Calculated properties

rev-vdW-DF2//r2SCAN+rVV10 predicts that H2 adsorbed on disordered RuO2 layer on Ru(0001), with 3.8 OH per nm² (a model of ruthenium's native oxide), carrying the product of O-H* + MoOCl4 → O-MoOCl3* + HCl (1.57 nm² cell) (remark: not checked against measurements; its electronic state is in doubt; one patch of a glass that a learned potential made) has a molecular adsorption energy (negative if bound) of -0.09 eV.

RPBE//r2SCAN+rVV10 gives (1-ethyl-1,4-cyclohexadiene)(ethylbenzene)ruthenium adsorbed on clean (111) facet of Cu (1.48 nm² cell) (remark: not checked against measurements) a molecular adsorption energy (negative if bound) of 0.67 eV.

HSE06-D3(BJ)//r2SCAN+rVV10 gives MoO2Cl2 adsorbed on a full inhibitor layer of aniline (bound by aniline + OH* → C6H6N* + H2O; 3.6 per nm²) on wurtzite-structure (B4) CoO(0001) with 5.7 bridging OH per nm², standing in for the native oxide of cobalt (1.40 nm² cell) (remark: not checked against measurements; includes a rearrangement of the surface) a molecular adsorption energy (negative if bound) of -1.93 eV.

optB88-vdW//r2SCAN+rVV10 predicts that bis(cyclopentadienyl)dihydridomolybdenum adsorbed on a full inhibitor layer of acetic acid (bound by AcOH + OH* → C2H3O2* + H2O; 3.4 per nm²) on amorphous SiO₂ with 4.1×10¹⁴ OH/cm² (1.45 nm² cell) (remark: not checked against measurements; one patch of a glass that a learned potential made; the slab has a lower form) has a molecular adsorption energy (negative if bound) of -0.95 eV.

ωB97M-V//r2SCAN+rVV10 gives HfCl4 adsorbed on a full inhibitor layer of trimethoxy(propyl)silane (bound by Si(nPr)(OMe)3 + H* → SiC5H13O2* + CH4O; 2.0 per nm²) on OH-terminated a-WO₃ (4.1 OH/nm²) as a model for tungsten native oxide (1.46 nm² cell) (remark: not checked against measurements; one patch of a glass that a learned potential made) a molecular adsorption energy (negative if bound) of -1.10 eV.

ωB97M-V//r2SCAN+rVV10 gives HfCl4 adsorbed on Si(100)-(2×1), with one NH2 and one H on each dimer, and every NH2 on the same side of the row (1.18 nm² cell) (remark: not checked against measurements) a molecular adsorption energy (negative if bound) of -2.06 eV.

r2SCAN+rVV10 predicts that MoCl5 adsorbed on a full inhibitor layer of butyltrihydroxysilane (bound by Si(nBu)(OH)3 + NH2* → SiC4H11O3* + NH3; 3.4 per nm²) on amorphous Si3N4 with 4.3 NH2 and 4.3 NH per nm² (1.16 nm² cell) (remark: not checked against measurements; its electronic state is in doubt; one patch of a glass that a learned potential made; the slab has a lower form) has a molecular adsorption energy (negative if bound) of -0.59 eV.

optB88-vdW//r2SCAN+rVV10 predicts that Mo(CO)6 adsorbed on a full inhibitor layer of iodoethane (bound by EtI → C2H5* + I*; 2.6 per nm²), less one molecule per cell, on clean (110) facet of Mo (1.54 nm² cell) (remark: not checked against measurements; it binds more strongly between the inhibitors) has a molecular adsorption energy (negative if bound) of -0.72 eV.

optB88-vdW//r2SCAN+rVV10 gives Hf(NO3)4 adsorbed on a full inhibitor layer of butanethiol (bound by BuSH + OH* → C4H9S* + H2O; 3.3 per nm²), less one molecule per cell, on amorphous HfO₂ with 6.7×10¹⁴ OH/cm² (1.19 nm² cell) (remark: not checked against measurements; one patch of a glass that a learned potential made) a molecular adsorption energy (negative if bound) of -1.79 eV.

optB88-vdW//r2SCAN+rVV10 gives dicarbonyl(cyclopentadienyl)cobalt adsorbed on a full inhibitor layer of acetylacetone (enol) (bound by Hacac → C5H7O2* + ½ H2; 2.7 per nm²) on clean (0001) facet of Co (1.47 nm² cell) (remark: not checked against measurements) a molecular adsorption energy (negative if bound) of -0.66 eV.

HSE06-D3(BJ)//r2SCAN+rVV10 gives H2 adsorbed on hydroxylated monoclinic ZrO2(-111), with 4.5 bridging OH per nm², carrying the product of Ru(chd)(CO)3 → Ru(chd)(CO)2* + CO (1.33 nm² cell) (remark: not checked against measurements) a molecular adsorption energy (negative if bound) of -0.15 eV.

r2SCAN+rVV10 predicts that tricarbonyl(trimethylenemethane)ruthenium adsorbed on H-terminated Ge(100)-(2×1), one H per surface dimer atom (1.28 nm² cell) (remark: not checked against measurements) has a molecular adsorption energy (negative if bound) of -0.44 eV.

rev-vdW-DF2//r2SCAN+rVV10 gives tetrakis(dimethylamido)hafnium adsorbed on a full inhibitor layer of aniline (bound by aniline → C6H6N* + H*; 3.6 per nm²), less one molecule per cell, on unpassivated (111)-oriented CoSi₂ with a terminal Si-Co-Si trilayer (1.10 nm² cell) (remark: not checked against measurements) a molecular adsorption energy (negative if bound) of -0.82 eV.

optB88-vdW//r2SCAN+rVV10 predicts that dicarbonyl(methylcyclopentadienyl)(nitrosyl)molybdenum adsorbed on amorphous MoO3 with 4.1 OH per nm² (a model of molybdenum's native oxide) (1.46 nm² cell) (remark: not checked against measurements; one patch of a glass that a learned potential made) has a molecular adsorption energy (negative if bound) of -1.28 eV.

optB88-vdW//r2SCAN+rVV10 predicts that HfCl4 adsorbed on a full inhibitor layer of butyl(dimethylamino)dimethylsilane (bound by SiMe2(nBu)(NMe2) → SiC8H20N* + ½ H2; 1.9 per nm²), less one molecule per cell, on clean (0001) facet of Ru (1.57 nm² cell) (remark: not checked against measurements) has a molecular adsorption energy (negative if bound) of -2.92 eV.

r2SCAN+rVV10 predicts that tetrakis(dimethylamido)zirconium adsorbed on a full inhibitor layer of butanethiol (bound by BuSH → C4H9S* + ½ H2; 6.1 per nm²), less one molecule per cell, on clean (110) facet of W (1.48 nm² cell) (remark: not checked against measurements; the reference layer relaxed to a lower form) has a molecular adsorption energy (negative if bound) of -0.70 eV.

r2SCAN+rVV10 gives bis(ethylcyclopentadienyl)ruthenium adsorbed on a full inhibitor layer of aniline (bound by aniline → C6H6N* + ½ H2; 4.3 per nm²) on clean (110)-oriented NiAl surface (0.92 nm² cell) (remark: not checked against measurements) a molecular adsorption energy (negative if bound) of -0.76 eV.

r2SCAN+rVV10 gives HfCl4 adsorbed on GaN(0001) with three OH and one H₂O per four surface Ga atoms (1.05 nm² cell) (remark: not checked against measurements; includes a surface proton's move; the polar slab has an unscreened field; the slab has a lower form) a molecular adsorption energy (negative if bound) of -2.13 eV.

optB88-vdW//r2SCAN+rVV10 gives H2O adsorbed on a full inhibitor layer of butylphosphonic acid (bound by BuPO3H2 → PC4H10O3* + ½ H2; 5.2 per nm²) on bare cubic TaN(100), distorted (1.54 nm² cell) (remark: r2SCAN+rVV10 missed its lab check on layers' densities and losses; the ideal slab's distortion is peculiar to this cell; the reference surface relaxed to a lower form) a molecular adsorption energy (negative if bound) of -0.14 eV.

optB88-vdW//r2SCAN+rVV10 gives tricarbonyl(trimethylenemethane)ruthenium adsorbed on a full inhibitor layer of 3-hexyne (bound by hexyne → C6H9* + ½ H2; 3.0 per nm²) on clean (111) facet of Pt (1.67 nm² cell) (remark: not checked against measurements) a molecular adsorption energy (negative if bound) of -0.78 eV.

optB88-vdW//r2SCAN+rVV10 predicts that tricarbonyl(trimethylenemethane)ruthenium adsorbed on a full inhibitor layer of methanesulfonic acid (bound by MeSO3H → CH3SO3* + ½ H2; 5.6 per nm²) on clean (100)-oriented TiN surface (1.78 nm² cell) (remark: not checked against measurements; its electronic state is in doubt) has a molecular adsorption energy (negative if bound) of -0.51 eV.

optB88-vdW//r2SCAN+rVV10 predicts that tricarbonyl(trimethylenemethane)ruthenium adsorbed on hydroxylated (0001) surface of wurtzite ZnO with 5.6 bridging OH groups per nm² (1.08 nm² cell) (remark: not checked against measurements; a lower, reacted state exists; includes a rearrangement of the surface; the polar slab has an unscreened field) has a molecular adsorption energy (negative if bound) of -0.68 eV.

r2SCAN+rVV10 predicts that MoO2Cl2 adsorbed on a full inhibitor layer of (dimethylamino)trimethylsilane (bound by SiMe3(NMe2) → SiC5H14N* + ½ H2; 0.9 per nm²) on bare NiSi(010), in the setting Pnma, whose b is the shortest axis (1.13 nm² cell) (remark: not checked against measurements; includes a rearrangement of the surface; the slab has a lower form) has a molecular adsorption energy (negative if bound) of -2.87 eV.

HSE06-D3(BJ)//r2SCAN+rVV10 gives (1-ethyl-1,4-cyclohexadiene)(ethylbenzene)ruthenium adsorbed on 4H-SiC(0001), with one OH on each top Si atom (0.98 nm² cell) (remark: not checked against measurements; crowded by its periodic images; on the hexagonally stacked one of this polytype's two terraces) a molecular adsorption energy (negative if bound) of -0.93 eV.

optB88-vdW//r2SCAN+rVV10 gives tetrakis(tert-butoxo)hafnium adsorbed on amorphous Al₂O₃ bearing 7.2 fluorine atoms per square nanometer (2.22 nm² cell) (remark: not checked against measurements; includes a rearrangement of the surface; one patch of a glass that a learned potential made; the slab has a lower form) a molecular adsorption energy (negative if bound) of -2.84 eV.